Calculated properties

compound  case  functional  remark  result
gaseous AlMe2(OEt)  name: ethoxodimethylaluminium  binary-encounter-Bethe (BEB) theory on Hartree-Fock orbitals with an ωB97M-V threshold  this method missed its lab check  total electron ionization (EI) cross-section maximum 15.6 Å²
gaseous MoOF2  name: difluorooxomolybdenum  binary-encounter-Bethe (BEB) theory on G0W0 levels//ωB97X-D3(BJ)  not checked against measurements  total electron ionization (EI) cross-section maximum 8.35 Å²; incident electron energy at maximum ionization cross section 102 eV
gaseous SnH3(CF3)  name: trihydrido(trifluoromethyl)tin  binary-encounter-Bethe (BEB) theory on Hartree-Fock orbitals with an ωB97M-V threshold  this method missed its lab check  total electron ionization (EI) cross-section maximum 8.60 Å²
gaseous Ga(allyl)Me2  name: (allyl)dimethylgallium  binary-encounter-Bethe (BEB) theory on G0W0 levels//ωB97X-D3(BJ)  this method missed its lab check  total electron ionization (EI) cross-section maximum 18.0 Å²
gaseous GeClBr2  name: dibromochlorogermyl radical  binary-encounter-Bethe (BEB) theory on G0W0 levels//ωB97X-D3(BJ)  this method missed its lab check  total electron ionization (EI) cross-section maximum 15.3 Å²
gaseous GaH2(OH2)  name: aquadihydridogallium  binary-encounter-Bethe (BEB) theory on G0W0 levels//ωB97X-D3(BJ)  this method missed its lab check  total electron ionization (EI) cross-section maximum 7.11 Å²
gaseous SeH(NMe2)  name: (dimethylamido)hydridoselenium  binary-encounter-Bethe (BEB) theory on G0W0 levels//ωB97X-D3(BJ)  this method missed its lab check  total electron ionization (EI) cross-section maximum 13.3 Å²
gaseous AlMe2Et  name: ethyldimethylaluminium  binary-encounter-Bethe (BEB) theory on Hartree-Fock orbitals with an ωB97M-V threshold  this method missed its lab check  total electron ionization (EI) cross-section maximum 14.9 Å²
gaseous Mo(MeCp)(NO)  name: (methylcyclopentadienyl)(nitrosyl)molybdenum  binary-encounter-Bethe (BEB) theory on G0W0 levels//ωB97X-D3(BJ)  not checked against measurements; a ground state's spin is unsure  total electron ionization (EI) cross-section maximum 25.2 Å²; incident electron energy at maximum ionization cross section 72 eV
gaseous AsCl2  name: arsenic dichloride  binary-encounter-Bethe (BEB) theory on G0W0 levels//ωB97X-D3(BJ)  this method missed its lab check  total electron ionization (EI) cross-section maximum 10.8 Å²
gaseous CCl2Br  name: bromodichloromethyl radical  binary-encounter-Bethe (BEB) theory on Hartree-Fock orbitals with an ωB97M-V threshold  this method missed its lab check  total electron ionization (EI) cross-section maximum 11.5 Å²
gaseous SiMe(OH)2  name: dihydroxo(methyl)silicon  binary-encounter-Bethe (BEB) theory on Hartree-Fock orbitals with an ωB97M-V threshold  this method missed its lab check  total electron ionization (EI) cross-section maximum 9.23 Å²